{"compound": "L21 Ru2FeSn", "method": "PBEsol", "electrical resistivity due to phonon scattering at 300 K along the least resistive direction [μΩ-cm]": 14.86, "mean spin polarization of the phonon-limited electrical conductivity [%]": 38, "magnitude of the mean phonon-limited current spin polarization [%]": 38, "maximum spin polarization of the phonon-limited current over all directions [%]": 38}